Simulation summary

Calculations on Hf2NH [P3m1] with DFT (r2SCAN) yield a ρ_calc of 13.01 g/cm^3, an E_hull (compound itself excluded from the hull) of -47 meV per atom, a cohesive energy of 6.21 eV atom⁻¹ and a density of states at the Fermi level of 0.17 per eV per atom.
Calculations on HfNb5Mo6 [P4/mmm] with isotropic Eliashberg theory in r²SCAN yield an isotropic Eliashberg T_c of 3.9 K.
With DFT (r2SCAN), we obtain for Ba2C6F3 [P-3m1] a shear modulus G of 61 GPa and an E-modulus of 156 GPa.
With DFT (r2SCAN), we obtain for GaSi2P [R3m] a formation energy of -0.2 eV atom⁻¹.
Calculations on Co4Ge3Sb6Te3 [R-3] (temperature: 300) with Boltzmann equation in r²SCAN yield a mean κ_lat at T = 300 K obtained by solving the phonon Boltzmann equation with r2SCAN force constants of 4.85 W m-1 K-1, a smallest eigenvalue of the κ_L tensor at 300 K (r2SCAN-BTE) of 4.71 W m-1 K-1, a lattice thermal conductivity anisotropy ratio κ_max/κ_min at 300 K (BTE, r2SCAN) of 1.09, an average phonon linewidth-to-frequency ratio at 300 K from the Boltzmann transport equation with r2SCAN of 0.56 % and a r2SCAN BTE coherent share of κ_lat at 300 K of 3.63 %. When CoSb1.5Ge0.75Te0.75 (alloy, skutterudite) is measured, the thermal conductivity is 3.82 W/(m K) (298 K, lattice part).
With G0W0 with spin-orbit coupling, we obtain for CaIn2P2 [P63/mmc] a theoretical E_g of 1.3 eV.
Calculations on LiBaInTe2 [R3m] with DFT (r2SCAN) yield a formation energy of -1.2 eV atom⁻¹.
With PBEsol, with HSE06's band energies, we obtain for ordered Mg0.75Hg0.25S [P-43m] a μ_amb of 18 cm²/(V s).
With Boltzmann equation in r²SCAN+U+rVV10, with Mg's mass set to 58.7, we obtain for MgNiO2 [R-3m] (temperature: 300, mass of: Mg, mass: 58.7) an average phonon linewidth-to-frequency ratio at 300 K from the r2SCAN+U Boltzmann transport equation with the mass of one element modified of 1.51 %, a relative coherence contribution to the lattice thermal conductivity at 300 K (BTE, r2SCAN+U, mass of one element modified) of 0.96 %, a 4ph share of the total scattering rate of heat-carrying phonons at 300 K (r2SCAN+U phonon BTE, mass substitution on one element) of 5.2 % and a κ-weighted median phonon MFP at 300 K with mass substitution on one element (Boltzmann transport, r2SCAN with Hubbard U) of 75.4 nm.
With DFT (r2SCAN), we obtain for Zn3Ge2Te5 [R3m] a theoretical Kane energy E_P of the lowest direct interband transition of 3.63 eV.
With r²SCAN+rVV10, we obtain for Cs2NaPd3IrTe6 [R-3m] a net magnetization of 0.0 Bohr magnetons per atom.
With DFT (r2SCAN), we obtain for the (10-14) surface of ScMoC2 [R-3m] a vacuum work function of 3.9 eV.
Calculations on Ba3Sr2In2Se6 [R-3m] with DFT (r2SCAN) yield a formation energy of -1.9 eV atom⁻¹.
With r²SCAN+rVV10, we obtain for ZrSnGe2Se6 [P312] a ρ_calc of 5.15 g/cm^3, an E_hull (compound itself excluded from the hull) of 41 meV per atom and a cohesive energy of 4.04 eV atom⁻¹.
Calculations on LuAlO3 [Pnma] with DFT (r2SCAN) yield a net magnetization of 0.0 Bohr magnetons per atom.
With r²SCAN, from the optical spectrum, we obtain for ScNb3O8 [P-4m2] a plasma frequency of the conduction electrons of 3.34 eV.